When CuSbOSe in #39 is calculated with DFT (r2SCAN), the cell volume per atom is 17.9 Å³/atom.
When Sr2RhPdN in P4/mmm is calculated with DFT (r2SCAN), the electric field gradient V_zz at Sr is -8.35 ×10²¹ V/m², the strontium electric field gradient (EFG) asymmetry parameter is 0.01, the magnitude of C_Q(Sr) is 61.6 MHz, the highest Sr NQR frequency is 10.3 MHz, the electric field gradient V_zz at Rh is -17.1 ×10²¹ V/m² and the rhodium electric field gradient (EFG) asymmetry parameter is 0.00.
We ran DFT (r2SCAN) on Ba₂Cu(PO₄)₂ in #12 and found that its cell volume per atom is 16.0 Å³/atom.
When Sr2Zn4In3Ge in P-4m2 is calculated with DFT (r2SCAN), the absorption cross section per unit volume of a small sphere in water from 400 to 700 nm is 16 μm²/μm³ and the absorption cross section per unit volume of a small sphere in water from 700 to 1350 nm is 6.6 μm²/μm³.